Computed values

1. hafnon (HfSiO4), yttrium-fluorine pair (YHf–FO), charge -1, spin 1/2, about Cs symmetry, nucleus: Y with 7 O at 2.20 to 2.37 Å and 1 F at 2.34 Å, part of the defect, 4.19 Å from the atom with the most spin: PBEsol on HSE06 geometries (remark: this charge is never the stable one) Voronoi atomic spin population ρ 0.000 electrons
2. silicon (100) surface (2×1) whose dimers each carry one hydrogen atom and one NH2 group, with all the groups on the same side of the row, O atom (bonded to C and Al; accepting an H bond from N) of intact adsorbed AlMe2(OiPr), at a coverage of 0.85/nm²: HSE06 ΔSCF on r²SCAN+rVV10 geometries (remark: not checked against measurements) O 1s CLS vs. the central O of C–O–Al in gaseous Me2AlOiPr -2.13 eV
3. a regular Si-O bond near the interface of amorphous Al2O3 on amorphous SiO2, 0.4 Å into the amorphous Al2O3 from interface 1, total charge 0, reaction: Si-O + HF → Si-F + H-O: RPBE + transition-state theory with a kT/h prefactor (remark: one path at one site in one model; an end point may not be fully relaxed; not checked against measurements) log10 of the ZPE-corrected forward rate constant in s⁻¹ at 125 °C -9.7, log10 of the ZPE-corrected forward rate constant in s⁻¹ at 400 °C -0.2, zero-point-corrected log10 of the reverse reaction rate in s⁻¹ at 125 °C 4.6, zero-point-corrected log10 of the reverse reaction rate in s⁻¹ at 400 °C 8.2
4. a-In-Zn-O (cation ratio In:Zn = 1:3), O atom (bonded to 4 Zn at 1.90 to 2.06 Å), defect-free, melt-quenched sample 5: r²SCAN with semicore states (remark: such values missed their lab check; a learned potential made the glass) ¹⁷O quadrupole coupling constant (C_Q) 2.03 MHz
5. MoSe2 (2H polytype, P63/mmc) containing 3.2×10²⁰ Br atoms per cm³ on 1% of its Se lattice sites, layered bulk, neutral dopants in a periodic supercell, undoped r2SCAN+rVV10 lattice parameters, without SOC: r²SCAN on r²SCAN+rVV10 geometries (remark: not checked against measurements) Br-projected weight of the conduction-band edge 1.8 %, exchange splitting of the conduction band minimum (minority minus majority spin) 0.023 eV
6. clean Cu(100) surface, C atom (in C5H5Mg; bonded to H, 2 C and Mg; one of 5 alike) of reacted MgCp2 (split into C5H5Mg (on Cu) and C5H5 (on Cu)), at a coverage of 0.99/nm²: r²SCAN on r²SCAN+rVV10 geometries (remark: other products may be lower) C Bader charge (ground state) -0.27 e
7. NiSi (Pnma), chromium incorporated on the nickel sublattice (CrNi): PBEsol on r²SCAN geometries (remark: not checked against measurements) dissolution energy of Cr with elemental bulk Cr and Ni as reference states 1.32 eV
8. Si0.5Ge0.5(100)-(2×1), with one H on each dimer atom, etch step (*Ge)(*Si)SiF2 + HF(g) + H2O(g) → (*Ge)SiF3 + *SiH + H2O(g) (HF breaking the Si-Si back bond, with H2O as the proton's relay; once the site has reacted with 1 HF), at the Si that starts bonded to F at 1.60, F at 1.61, Si at 2.35 and Ge at 2.39 Å, whose 2.35 Å bond breaks, 1.22 nm² cell: r²SCAN+rVV10 (remark: one random arrangement of the alloy) Si-F distance at the transition state (a bond that the reaction forms) 1.63 Å, O-H distance at the transition state (a bond that the reaction forms) 0.99 Å, Si-H distance at the transition state (a bond that the reaction forms) 1.98 Å, fluorine–hydrogen separation in the transition state for the bond that breaks 2.75 Å, oxygen–hydrogen separation in the transition state for the bond that breaks 1.10 Å, scissile Si–Si bond length in the transition-state geometry 2.91 Å
9. low quartz (SiO2), copper-zirconium pair (Cu_{i}–Zr_{Si}), in the q = +1 charge state: r2SCAN average Bader charge of 2 Si atoms 4.1 Å from the defect center 3.25 e, Bader charge on a single Si atom at 4.2 Å from the defect centre 3.26 e, Bader charge on a single O atom at 5.2 Å from the defect centre -1.62 e
10. 4H-SiC, vacancy-scandium pair (VC–ScSi), 4H polytype, charge 0, spin 1/2, on the hexagonal site of C and the quasi-cubic site of Si, about Cs symmetry, nucleus: Si with 3 C at 1.85 to 1.90 Å, 3.23 Å from the atom with the most spin, mean of 2 alike: DD-PBE0 on HSE06 geometries (remark: the isotropic part lacks core polarization) isotropic hyperfine interaction with the ²⁹Si nucleus -37.6 MHz, ²⁹Si anisotropic hyperfine parameter b (with A∥ = a + 2b) -7.67 MHz
11. Nb monomer at an A step (square microfacet) on Re(0001): RPBE (remark: the same calculation in r2SCAN+rVV10 missed its lab check on metal adatoms) adsorption energy of the adatom attached to the step from the lower terrace, free-atom reference (negative = bound) -6.938 eV
12. CH3CH(CH3)OH* → CH3C(CH3)OH* + H* on Ru(0001) already carrying 9.8 × 10¹⁴ CO/cm², surface cell area 1.02 nm²: RPBE//rev-vdW-DF2 (remark: the barrier may be too high, as the path starts above the reactants' lowest state; the barrier may be too low, as DFT didn't follow the whole path; the reactant is unbound in this method, so this means little) activation barrier relative to the adsorbed reactant 1.35 eV
13. amorphous HfO2 with 6.7 OH groups/nm², C atom (in C4H10O3P; bonded to 3 H and C) of reacted BuPO3H2 (split into C4H10O3P (on Hf) and H (on O)), at a coverage of 0.42/nm²: r²SCAN ΔSCF on r²SCAN+rVV10 geometries (remark: not checked against measurements; one small patch, and a learned potential made the glass; other products may be lower) core-level C 1s binding-energy shift (relative to C bonded to 3 H and C in gaseous BuPO3H2) -1.07 eV, initial-state part of the C 1s shift (relative to C bonded to 3 H and C in gaseous BuPO3H2) -0.11 eV, final-state (screening) part of the C 1s shift (relative to C bonded to 3 H and C in gaseous BuPO3H2) -0.96 eV
14. monoclinic (P21/c) Hf0.5Zr0.5O2 with Tm on 6.25% of the cation sites and compensating vacancies on 1.56% of the O sites, stress-free, one quasi-random Hf15Zr15Tm2O63 cell: r²SCAN+rVV10 ECN of Tm 6.8, mean interatomic distance from Tm to its bonded neighbors 2.251 Å, ECN of Hf 6.6, mean interatomic distance from Hf to its bonded neighbors 2.123 Å, ECN of Zr 6.6, mean interatomic distance from Zr to its bonded neighbors 2.137 Å
15. an O vacancy with added F near the interface of SiO2 on Si(001) (model 3), 5.6 Å into the amorphous SiO2 from interface 1: r2SCAN (remark: one site in one model; not checked against measurements) passivation reaction energy referenced to molecular F2 (EF at Si mid-gap, negative = exothermic) -4.07 eV, reaction energy for passivation by HF with release of 1/2 H2 (EF at Si mid-gap, negative = exothermic) -1.25 eV
16. hexagonal La2O3 (P-3m1), Ca on La's site next to a vacancy of La, in the lowest form on its migration path: PBEsol (remark: the pair may not be bound; a rival form or path lies close; not checked against measurements) relaxation volume ΔV_rel of the -4 charge state, Fermi energy at the valence band edge 8.3 Å3, relaxation volume at charge -4, Fermi level at the bottom of the conduction band 6.9 Å3
17. one N atom on free-standing monolayer h-BN with a four-atom hole (one B and its three neighbours): r²SCAN+rVV10 (remark: barely checked against measurements) E_ads at the preferred site (vs. isolated atom, > 0 if bound) 6.48 eV, deepest-site energy with respect to half a N2 molecule -1.70 eV, ΔE vs a pristine-sheet adatom (deepest site) -6.30 eV
18. gas-phase protolysis Ti(N(CH3)2)2Cl2 + N2H4 → Ti(N(CH3)2)(NH2NH)Cl2 + HN(CH3)2: transition-state theory with Eckart tunneling on ωB97M-V//ωB97X-D3(BJ) (remark: this method missed its lab check on rates) log10 P_rxn (per collision, T = 100 °C, high-pressure limit) -9.8, log10 P_rxn (per collision, T = 200 °C, high-pressure limit) -9.2, log10 P_rxn (per collision, T = 300 °C, high-pressure limit) -8.7, log10 P_rxn (per collision, T = 400 °C, high-pressure limit) -8.3
19. GaN, boron-aluminum pair (BGa–AlGa), charge +1, Cs symmetry, atom: the defect's B, with 3 N as neighbours: r2SCAN (remark: further local modes may be missing) highest single-atom vibrational wavenumber with all other atoms frozen 799 1/cm, Einstein-oscillator wavenumber ν̃_E for one atom vibrating along its second-stiffest axis in an otherwise rigid lattice 786 1/cm, ν̃_E (softest axis, all other atoms fixed) 605 1/cm
20. bare m-ZrO2(-111) surface, surface Zr atom (bonded to 6 O, and to Cl of the adsorbate; 1.1 Å below the adsorbate-free surface's top heavy atom; one of 2 alike) beside intact adsorbed TaCl5, at a coverage of 0.75/nm²: r²SCAN+rVV10 distance from Zr to its nearest bonded O neighbour 2.08 Å, maximum Zr–O bond length 2.25 Å, Zr(surface)-Cl(adsorbate) bond distance 2.72 Å
21. SiH2Cl2* → SiHCl2* + H* on Co/Si-terminated CoSi(100) with 0.6 iPr-dad per nm², 1.56 nm² cell, iPr-dad: 1,4-diisopropyl-1,4-diazabutadiene: optB88-vdW//rev-vdW-DF2 (remark: the same calculation in rev-vdW-DF2 missed its lab check on clean surfaces' barriers; an adsorbed state may be short-lived) activation barrier relative to the adsorbed reactant 0.33 eV
22. Mn substituting for Ti at the (101) twin boundary in C54 TiSi2, 2.49 solute atoms per nm², with a the shortest axis and c the longest: PBEsol + Landauer transport (remark: the same calculation in r2SCAN missed its lab check on pure metals' clean boundaries; what a magnetic solute adds depends strongly on the functional; the functionals differ on the solute's moment; may not be converged) solute-induced increase in specific grain boundary resistance 1.23 fΩ m², area-specific resistance 2.20 fΩ m², mean electron reflectivity 58.6 %, ballistic Landauer conductance per unit area 0.2662 ×10¹⁵ S/m²
23. non-crystalline In–Ga–Zn oxide with [In]:[Ga]:[Zn] = 1:2:1, mean spectrum of 8 random O atoms, quenched, defect-free, sample ID 6, 1 eV broadening applied, energy calibrant: measured ZnO peak: r²SCAN with half a core hole (remark: not checked against measurements; a learned potential made the glass) height of the only peak in the O K-edge absorption cross-section 0.98 Mb
24. reaction of the HF2⁻ anion with SiF3–Ge(GeH3)3 (model compound for SiGe) that cleaves the Si–Ge linkage in water, 3 extra explicit H2O, [etchant] = 1 M, associative pathway: ωB97M-V/SMD//B3LYP-D4 (remark: this method missed its lab check; the vibrations don't confirm a saddle) electronic energy ΔE of the third TS (rupture of the Si–Ge bond) measured from the isolated reactants -73.8 kJ mol⁻¹